compound & case & theory & remark & length of the shortest oxygen–zirconium bond [angstrom] & longest O–Zr bond length [angstrom] & substrate–adsorbate bond distance d(O–Si) [angstrom] \\
\hline
hydroxylated m-ZrO$_2$($\bar{1}$11) slab with 4.5 bridge-bonded OH per nm² of surface & surface O atom (bonded to 3 Zr, and to Si of the adsorbate; 0.8 Å below the adsorbate-free surface's top heavy atom) beside reacted SiHCl3 (split into Cl2HSi (on O and Zr) and Cl (on Zr)), surface concentration Γ = 0.75 nm⁻² & r2SCAN+rVV10 & other products may be lower & 2.28 & 2.39 & 1.77 \\